Q: What does r²SCAN+rVV10 give for ordered Zr₀.₅Ti₀.₅S₂ (space group #125) (initial Pban structure)?
A: The structural energy difference relative to the P4/nbm form is 0.000 meV/atom.